formula  system  functional  remark  theoretical electronic band gap [eV]
perovskite compound GdScO3  (111) layer biaxially strained by +2%, P21/c space group  HSE06 on r2SCAN+rVV10 geometries  not checked against measurements; 4f levels left out  6.3